DFT-r2SCAN predicts that Mn5Al6 (Immm) (remark: doubtful) has a formation energy of -0.27 eV per atom.